First-principles data

With transition-state theory on r²SCAN+rVV10, we obtain for the reaction [C6H6N]* + MoCl5 → Cl* + [C6H6N]MoCl4* at a full inhibitor layer of aniline (bound by aniline + OH* → C6H6N* + H2O; 3.9 per nm²) on a-Ta2O5 slab with 4.7 surface OH per nm² (1.27 nm² cell, gas at 10 Pa) (remark: not checked against measurements; from a constrained structure, not a true saddle; in the adsorbed product the ligand only bridges to the surface; its electronic state is in doubt; one patch of a glass that a learned potential made; the adsorbed precursor is ionized, so this holds only at about one per cell; the product can fall back, so it assumes a further step that takes 1 s; the slab has a lower form; the top may be a constrained point on the way into the layer; with estimated vibrations) a base-10 logarithm of the per-site net rate in s⁻¹ at 250 °C, assuming no competing reactions of -7.3, a base-10 logarithm of the per-site net rate in s⁻¹ at 400 °C, assuming no competing reactions of -8.6 and a base-10 logarithm of the per-site net rate in s⁻¹ at 550 °C, assuming no competing reactions of -9.4.

With transition-state theory on rev-vdW-DF2//r²SCAN+rVV10, we obtain for the reaction N-H* + Ru(C6H6)(chd) → N-Ru(C6H6)(chd·H)* (Ru(C6H6)(chd) = (benzene)(1,3-cyclohexadiene)ruthenium) at a full inhibitor layer of acetic acid (bound by AcOH + NH2* → C2H3O2* + NH3; 4.3 per nm²) on amorphous Si3N4 surface with 4.3 NH2 nm⁻² and 4.3 NH nm⁻² (1.16 nm² cell, gas at 10 Pa) (remark: not checked against measurements; a spectator ligand has slipped on or left its metal; its edge-sharing tetrahedra may be unusually reactive; one patch of a glass that a learned potential made; the product can fall back, so it assumes a further step that takes 1 s; the slab has a lower form; with estimated vibrations) a base-10 logarithm of the per-site net rate in s⁻¹ at 150 °C, assuming no competing reactions of -29.2, a base-10 logarithm of the per-site net rate in s⁻¹ at 250 °C, assuming no competing reactions of -26.6 and a base-10 logarithm of the per-site net rate in s⁻¹ at 350 °C, assuming no competing reactions of -24.8.

With transition-state theory on r²SCAN+rVV10, we obtain for the reaction O-H* + AlMe3 → O-AlMe2* + CH4 (AlMe3 = trimethylaluminium) on a-Al2O3 slab with 7.2 surface OH per nm² (1.11 nm² cell, gas at 10 Pa) (remark: this method missed its lab check on sticking probabilities; a lower path may exist; includes a surface proton's move; one patch of a glass that a learned potential made; the slab has a lower form) a base-10 logarithm of the per-site net rate in s⁻¹ at 150 °C, assuming no competing reactions of 4.5, a base-10 logarithm of the per-site net rate in s⁻¹ at 250 °C, assuming no competing reactions of 4.4, a base-10 logarithm of the per-site net rate in s⁻¹ at 350 °C, assuming no competing reactions of 4.4 and a base-10 logarithm of the per-site net rate in s⁻¹ at 450 °C, assuming no competing reactions of 4.4.

With transition-state theory on optB88-vdW//r²SCAN+rVV10, we obtain for the reaction O-H* + Hf(NMe2)4 → O-Hf(NMe2)3* + HNMe2 (Hf(NMe2)4 = tetrakis(dimethylamido)hafnium) at a full inhibitor layer of butylphosphonic acid (bound by BuPO3H2 + OH* → PC4H10O3* + H2O; 0.7 per nm²) on methylated amorphous SiO2 (a model of SiOCH), with 2.8 Si-CH3 and 1.4 OH per nm² (1.45 nm² cell, gas at 10 Pa) (remark: not checked against measurements; from a constrained structure, not a true saddle; one patch of a glass that a learned potential made; the slab may have a lower form; the top may be a constrained point on the way into the layer; with estimated vibrations) a base-10 logarithm of the per-site net rate in s⁻¹ at 150 °C, assuming no competing reactions of 0.6, a base-10 logarithm of the per-site net rate in s⁻¹ at 250 °C, assuming no competing reactions of -0.6 and a base-10 logarithm of the per-site net rate in s⁻¹ at 350 °C, assuming no competing reactions of -1.3.

Calculations on the reaction aniline → C6H6N* + H* (by C-H scission) on bare (111) face of copper (0.88 nm² cell, gas at 10 Pa) with transition-state theory on r²SCAN+rVV10 (remark: this method missed its lab check on sticking probabilities; assumes that the H is carried off; with estimated vibrations) yield a base-10 logarithm of the per-site net rate in s⁻¹ at 150 °C, assuming no competing reactions of -3.4, a base-10 logarithm of the per-site net rate in s⁻¹ at 250 °C, assuming no competing reactions of -2.5, a base-10 logarithm of the per-site net rate in s⁻¹ at 350 °C, assuming no competing reactions of -2.1 and a base-10 logarithm of the per-site net rate in s⁻¹ at 450 °C, assuming no competing reactions of -1.8.

Calculations on the reaction [C6H17N2Si]* + HfCp2Cl2 → Cl* + [C6H17N2Si]Hf(C5H5)2Cl* (HfCp2Cl2 = dichlorobis(cyclopentadienyl)hafnium) at a full inhibitor layer of bis(dimethylamino)dimethylsilane (bound by SiMe2(NMe2)2 → SiC6H17N2* + ½ H2; 1.9 per nm²) on bare (0001) face of ruthenium (1.57 nm² cell, gas at 10 Pa) with transition-state theory on r²SCAN+rVV10 (remark: not checked against measurements; from a constrained structure, not a true saddle; the product can fall back, so it assumes a further step that takes 1 s; the true top may be higher; with estimated vibrations) yield a base-10 logarithm of the per-site net rate in s⁻¹ at 150 °C, assuming no competing reactions of -18.7, a base-10 logarithm of the per-site net rate in s⁻¹ at 250 °C, assuming no competing reactions of -17.0 and a base-10 logarithm of the per-site net rate in s⁻¹ at 350 °C, assuming no competing reactions of -16.6.

With transition-state theory on optB88-vdW//r²SCAN+rVV10, we obtain for the reaction O-H* + Ru(EtCp)2 → O-Ru(EtCp)* + EtCpH (Ru(EtCp)2 = bis(ethylcyclopentadienyl)ruthenium) at a full inhibitor layer of trimethoxy(propyl)silane (bound by Si(nPr)(OMe)3 + H* → SiC5H13O2* + CH4O; 2.0 per nm²), less one molecule per cell, on amorphous TiO2 with 4.1 OH per nm² (1.46 nm² cell, gas at 10 Pa) (remark: not checked against measurements; one patch of a glass that a learned potential made; the product can fall back, so it assumes a further step that takes 1 s; with estimated vibrations) a base-10 logarithm of the per-site net rate in s⁻¹ at 150 °C, assuming no competing reactions of -8.8, a base-10 logarithm of the per-site net rate in s⁻¹ at 250 °C, assuming no competing reactions of -9.5 and a base-10 logarithm of the per-site net rate in s⁻¹ at 350 °C, assuming no competing reactions of -7.6.

With transition-state theory on r²SCAN+rVV10, we obtain for the reaction [CH3S]* + MoCl5 → Cl* + [CH3S]MoCl4 at a full inhibitor layer of methanethiol (bound by MeSH → CH3S* + ½ H2; 7.8 per nm²) on bare (110) face of molybdenum (1.54 nm² cell, gas at 10 Pa) (remark: not checked against measurements; each molecule is taken to wait as the bound ion; from a constrained structure, not a true saddle; the adsorbed precursor is ionized, so this holds only at about one per cell; the separated products may be too high; with estimated vibrations) a base-10 logarithm of the per-site net rate in s⁻¹ at 250 °C, assuming no competing reactions of -4.9, a base-10 logarithm of the per-site net rate in s⁻¹ at 400 °C, assuming no competing reactions of -1.2 and a base-10 logarithm of the per-site net rate in s⁻¹ at 550 °C, assuming no competing reactions of 1.2.

Calculations on the reaction [I]* + HfCl4 → Cl* + [I]HfCl3 at a full inhibitor layer of iodoethane (bound by EtI → C2H5* + I*; 1.7 per nm²) on a-HfO2 slab with 6.7 surface OH per nm² (1.19 nm² cell, gas at 10 Pa) with transition-state theory on HSE06-D3(BJ)//r²SCAN+rVV10 (remark: not checked against measurements; no saddle was found; one patch of a glass that a learned potential made; the adsorbed product is only the whole precursor, with a bridging ligand; the products lie above the transition state; with estimated vibrations) yield a base-10 logarithm of the per-site net rate in s⁻¹ at 150 °C, assuming no competing reactions of -20.5, a base-10 logarithm of the per-site net rate in s⁻¹ at 250 °C, assuming no competing reactions of -12.9 and a base-10 logarithm of the per-site net rate in s⁻¹ at 350 °C, assuming no competing reactions of -7.9.

With transition-state theory on r²SCAN+rVV10, we obtain for the reaction Hf(NMe2)4 → C8H23HfN4* + H* (by C-H scission; Hf(NMe2)4 = tetrakis(dimethylamido)hafnium) at a full inhibitor layer of butanethiol (bound by BuSH → C4H9* + S* + ½ H2; 2.7 per nm²) on bare (110) face of tungsten (1.48 nm² cell, gas at 10 Pa) (remark: not checked against measurements; assumes that the H is carried off; with estimated vibrations) a base-10 logarithm of the per-site net rate in s⁻¹ at 150 °C, assuming no competing reactions of -4.4, a base-10 logarithm of the per-site net rate in s⁻¹ at 250 °C, assuming no competing reactions of -4.9 and a base-10 logarithm of the per-site net rate in s⁻¹ at 350 °C, assuming no competing reactions of -5.1.

With transition-state theory on rev-vdW-DF2//r²SCAN+rVV10, we obtain for the reaction Ru(EtCp)2 → C14H17Ru* + H* (by C-H scission, on the surface's metal atoms; Ru(EtCp)2 = bis(ethylcyclopentadienyl)ruthenium) at a full inhibitor layer of hexanethiol (bound by HexSH → C6H13S* + ½ H2; 5.6 per nm²) on clean TiN(100) (1.78 nm² cell, gas at 10 Pa) (remark: not checked against measurements; from a constrained structure, not a true saddle; its electronic state is in doubt; the final products' energy is unknown; with estimated vibrations) a base-10 logarithm of the per-site net rate in s⁻¹ at 150 °C, assuming no competing reactions of -80.7, a base-10 logarithm of the per-site net rate in s⁻¹ at 250 °C, assuming no competing reactions of -65.5 and a base-10 logarithm of the per-site net rate in s⁻¹ at 350 °C, assuming no competing reactions of -55.1.